Computed values

Si(SO4)2 (P-3), scheme: MBD, parts: layers | HSE06 without dispersion (on r2SCAN+D4's structures) | exfoliation energy E_exf at the HSE06 level with no vdW term -5.4 meV/Å²